DFT results

Calculations on the reaction [C6H5N]H* + MoO2Cl2 → [C6H5N]MoOCl2(OH)* at a full inhibitor layer of aniline (bound by aniline → C6H6N* + ½ H2; 3.3 per nm²) on bare Ru(10-10) (0.92 nm² cell, gas at 10 Pa) with transition-state theory on optB88-vdW//r2SCAN+rVV10 (remark: not checked against measurements; an unconfirmed saddle; its electronic state is in doubt; r2SCAN+rVV10's magnetism here may be an artefact; with estimated vibrations) yield a base-10 logarithm of the unimolecular rate constant from the adsorbed state in s⁻¹ at 400 °C of 2.6. With transition-state theory on ωB97M-V//r2SCAN+rVV10, we obtain for the reaction O-H* + Si(NCO)4 → O-Si(NCO)3* + HNCO at a full inhibitor layer of (dimethylamino)trimethylsilane (bound by SiMe3(NMe2) + H* → SiC3H9* + C2H7N; 2.8 per nm²) on non-crystalline SiO2 with 4.1 surface OH groups per square nanometer (surface cell area 1.45 nm², p = 10 Pa) (remark: not checked against measurements; one patch of a glass that a learned potential made; the slab has a lower form; with estimated vibrations) a base-10 logarithm of the unimolecular rate constant from the adsorbed state in s⁻¹ at 250 °C of -14.8. Calculations on the reaction HfI4 → HfI4* (between the inhibitors) at a full inhibitor layer of (dimethylamino)trimethylsilane (bound by SiMe3(NMe2) + H* → SiC3H9* + C2H7N; 2.5 per nm²), less one molecule per cell, on non-crystalline HfO2 with 6.7 surface OH groups per square nanometer (surface cell area 1.19 nm², p = 10 Pa) with transition-state theory on HSE06-D3(BJ)//r2SCAN+rVV10 (remark: not checked against measurements; a higher saddle may lie on the way; a lower path may exist; from a constrained structure, not a true saddle; one patch of a glass that a learned potential made; the top may be a constrained point on the way into the layer; with estimated vibrations) yield a base-10 logarithm of the unimolecular rate constant from the adsorbed state in s⁻¹ at 250 °C of 2.7. Calculations on the reaction N-H* + Ru(C6H6)(chd) → N-Ru(C6H6)(chd·H)* (Ru(C6H6)(chd) = (benzene)(1,3-cyclohexadiene)ruthenium) on β-Si3N4(0001) surface terminated with 6.0 OH nm⁻² and 6.0 NH nm⁻² (surface cell area 1.50 nm², p = 10 Pa) with transition-state theory on HSE06-D3(BJ)//r2SCAN+rVV10 (remark: r2SCAN+rVV10 missed its lab check on sticking probabilities; a higher saddle may lie on the way; a lower path may exist; a spin crossing wasn't calculated; other bonds change too; the saddle may be that of another motion; the slab has a lower form; with estimated vibrations) yield a base-10 logarithm of the unimolecular rate constant from the adsorbed state in s⁻¹ at 250 °C of -13.8. With transition-state theory on rev-vdW-DF2//r2SCAN+rVV10, we obtain for the reaction Si-[C3H9Si]* + Hf(NMe2)4 → Si-Hf(NMe2)3* + [C3H9Si]NMe2* (Hf(NMe2)4 = tetrakis(dimethylamido)hafnium) at a full inhibitor layer of (dimethylamino)trimethylsilane (bound by SiMe3(NMe2) → SiC3H9* + C2H6N*; 1.3 per nm²) on bare C54-TiSi2(001) (1.57 nm² cell, gas at 10 Pa) (remark: not checked against measurements; the slab has a lower form; with estimated vibrations) a base-10 logarithm of the unimolecular rate constant from the adsorbed state in s⁻¹ at 250 °C of -10.2. Calculations on the reaction [C5H7O2]* + Hf(NMe2)4 → NMe2* + [C5H7O2]Hf(NMe2)3* (Hf(NMe2)4 = tetrakis(dimethylamido)hafnium) at a full inhibitor layer of acetylacetone (enol) (bound by Hacac + OH* → C5H7O2* + H2O; 3.6 per nm²) on non-crystalline Al2O3 with 7.2 surface OH groups per square nanometer (surface cell area 1.11 nm², p = 10 Pa) with transition-state theory on rev-vdW-DF2//r2SCAN+rVV10 (remark: not checked against measurements; from a constrained structure, not a true saddle; one patch of a glass that a learned potential made; the slab has a lower form; the top may be a constrained point on the way into the layer; with estimated vibrations) yield a base-10 logarithm of the unimolecular rate constant from the adsorbed state in s⁻¹ at 250 °C of -9.5. With transition-state theory on rev-vdW-DF2//r2SCAN+rVV10, we obtain for the reaction O-H* + Ru(C6H6)(chd) → O-Ru(chd)(C6H6·H)* (Ru(C6H6)(chd) = (benzene)(1,3-cyclohexadiene)ruthenium) on O-terminated TiN(111) with 1 ML O on the sites of the next N layer and H on 1/3 of the O atoms (surface cell area 0.93 nm², p = 10 Pa) (remark: this method missed its lab check on sticking probabilities; with estimated vibrations) a base-10 logarithm of the unimolecular rate constant from the adsorbed state in s⁻¹ at 250 °C of -5.3. Calculations on the reaction [C4H9S]* + Ru(EtCp)(dmpd) → dmpd* + [C4H9S]Ru(EtCp) (Ru(EtCp)(dmpd) = (2,4-dimethylpentadienyl)(ethylcyclopentadienyl)ruthenium) at a full inhibitor layer of butanethiol (bound by BuSH → C4H9S* + ½ H2; 6.1 per nm²), less one molecule per cell, on pristine Cu(111) (surface cell area 1.48 nm², p = 10 Pa) with transition-state theory on rev-vdW-DF2//r2SCAN+rVV10 (remark: not checked against measurements; an inhibitor lifts off the surface, over an unknown barrier; from a constrained structure, not a true saddle; its electronic state is in doubt; with estimated vibrations) yield a base-10 logarithm of the unimolecular rate constant from the adsorbed state in s⁻¹ at 250 °C of -34.1. Calculations on the reaction HfCl4 → HfCl3* + Cl* at a full inhibitor layer of ethanol (bound by EtOH → C2H5O* + ½ H2; 6.7 per nm²) on bare W(110) (1.48 nm² cell, gas at 10 Pa) with transition-state theory on rev-vdW-DF2//r2SCAN+rVV10 (remark: not checked against measurements; an inhibitor lifts off the surface, over an unknown barrier; from a constrained structure, not a true saddle; includes a rearrangement of the surface; the inhibitors move aside, over an unknown barrier; the top may be a constrained point on the way into the layer; with estimated vibrations) yield a base-10 logarithm of the unimolecular rate constant from the adsorbed state in s⁻¹ at 250 °C of -0.8. Calculations on the reaction Ru(tmm)(CO)3 → Ru(tmm)(CO)2* + CO* (Ru(tmm)(CO)3 = tricarbonyl(trimethylenemethane)ruthenium) on (2×1)-O/Mo(110) with 1/2 ML of O at 3-fold sites (surface cell area 1.12 nm², p = 10 Pa) with transition-state theory on rev-vdW-DF2//r2SCAN+rVV10 (remark: this method missed its lab check on sticking probabilities; a lower, reacted state exists) yield a base-10 logarithm of the unimolecular rate constant from the adsorbed state in s⁻¹ at 250 °C of 8.9.